1. rhombohedral perovskite lanthanum aluminum oxide, Mg_Al, net spin moment: 3 μB for charge +2, 2 μB for charge +1: HISS (remark: this method missed its lab check) (+/2+) level relative to the valence band maximum 0.45 eV, (+/2+) level's depth below the conduction band minimum 5.71 eV
2. MgZn3Se4 [P-43m], Sn on Se's site, an ordered alloy: G0W0 from r²SCAN + r²SCAN relaxation energies (remark: a charge may not be stable; the host's gap may be too narrow; not converged with the cell's size; not checked against measurements) (2+/3+) level relative to the valence band maximum 0.82 eV, (+/2+) level relative to the valence band maximum 1.07 eV
3. InAl₃As₄ [P4̄3m, No. 215], Nb_In, atomically ordered alloy: G0W0 from r²SCAN + r²SCAN relaxation energies (remark: less sure for a partly filled d or f shell; a charge may not be stable; not converged with the cell's size; not checked against measurements) (+/2+) level relative to the valence band maximum 0.40 eV
4. zinc-blende cadmium(II) telluride [F4̄3m, No. 216], Ti_Cd, most favourable atomic arrangement for each defect charge: DFT (r2SCAN) (remark: not checked against measurements) (0/+) level relative to the valence band maximum 0.67 eV, pressure coefficient of the (+1/0) transition level relative to the valence band maximum -11 meV/GPa, d[EC − ε(+1/0)]/dP 91 meV/GPa
5. hafnium zirconate (HfZrO₄) [Pc, No. 7], C_O-Mg_Hf, ordered alloy, lowest-energy configuration for each charge state: DD-r²SCAN (remark: not checked against measurements) (2-/-) level relative to the valence band maximum 4.15 eV, pressure coefficient of the (-1/-2) transition level relative to the valence band maximum 8 meV/GPa, d[EC − ε(-1/-2)]/dP 5 meV/GPa
6. Al₈SbAs₇ [F4̄3m, No. 216], Au_Al, ordered alloy, 16e site, 3 As + 1 Sb neighbours at a mean 2.49 Å: r²SCAN with HSE06 band edges (remark: spin-orbit coupling matters here, and is left out; less sure for a partly filled d or f shell) (-/0) level relative to the valence band maximum 0.69 eV, (-/0) level's depth below the conduction band minimum 0.96 eV
7. sapphire (aluminium oxide), Pb_Al, most favourable atomic arrangement for each defect charge: DFT (r2SCAN) (remark: not checked against measurements) (0/+) level relative to the valence band maximum 3.29 eV, pressure coefficient of the (+1/0) transition level relative to the valence band maximum 17 meV/GPa, d[EC − ε(+1/0)]/dP 33 meV/GPa
8. cubic gallium monophosphide, Sr_Ga: G0W0 from r²SCAN + r²SCAN relaxation energies (remark: not converged with the cell's size; not checked against measurements) (0/+) level relative to the valence band maximum 0.43 eV, (-/0) level relative to the valence band maximum 0.81 eV
9. diamond cubic elemental silicon, In_Si-Zn_Si, most favourable atomic arrangement for each defect charge: hybrid DFT (HSE06) (-/0) level relative to the valence band maximum 0.25 eV, pressure coefficient of the (0/-1) transition level relative to the valence band maximum -2 meV/GPa, d[EC − ε(0/-1)]/dP -16 meV/GPa
10. 4H-carborundum [P6₃mc, No. 186], P_Si-Va_C, hk configuration, Si(h) and C(k) sites, total magnetic moment 1 μ_B for q = 0 and 0 μ_B for q = -1: DFT (r2SCAN) (remark: this method missed its lab check) (-/0) level relative to the valence band maximum 2.02 eV, (-/0) level's depth below the conduction band minimum 0.59 eV
11. HfO2 [Pca21], C on O's site, on the O site with 4 Hf neighbours at a mean 2.18 Å, net spin 0 μB at charge +4 and 1 μB at charge +3, in a metastable form at charge +3: hybrid DFT (HSE06) (remark: it has rearranged away from the named sites) (3+/4+) level relative to the valence band maximum 4.37 eV, (3+/4+) level's depth below the conduction band minimum 1.71 eV
12. MgZnSe₂ [P4̄m2, No. 115], Zr_Zn, atomically ordered alloy: DD-RSH-CAM (remark: less sure for a partly filled d or f shell) (+/2+) level relative to the valence band maximum 1.90 eV, (+/2+) level's depth below the conduction band minimum 1.85 eV, (0/+) level relative to the valence band maximum 3.01 eV, (0/+) level's depth below the conduction band minimum 0.74 eV
13. wurtzite ZnO [P63mc], Si on Zn's site next to interstitial H, net spin 1 μB at charge +2 and 0 μB at charge +1: hybrid DFT (HSE06) (remark: one charge is never the lowest (negative U); the pair isn't bound at some charges) (+/2+) level relative to the valence band maximum 1.11 eV, (+/2+) level's depth below the conduction band minimum 1.44 eV
14. alpha-quartz GeO2 [P3121], Rh on Ge's site: r²SCAN with HSE06 band edges (remark: less sure for a partly filled d or f shell; a charge may not be stable; an unsure finite-size correction; the carriers may be the host's own; the host's gap may be too narrow) (2+/3+) level relative to the valence band maximum 0.02 eV, (2+/3+) level's depth below the conduction band minimum 5.46 eV
15. C [Fd-3m], Be on C's site next to Si on C's site, in its lowest form at each charge: hybrid DFT (HSE06) (remark: the pair may not be bound) (2-/-) level relative to the valence band maximum 4.46 eV, pressure coefficient of the (-1/-2) transition level relative to the valence band maximum 8 meV/GPa, d[EC − ε(-1/-2)]/dP -3 meV/GPa
16. interstitially incorporated Co in amorphous MgAl₂O₄, lowest-energy site per supercell, averaged over supercells: PBEsol on r²SCAN geometries (remark: not checked against measurements; a learned potential made the glass) (2+/3+) level relative to the valence band maximum 0.00 eV, (+/2+) level relative to the valence band maximum 1.61 eV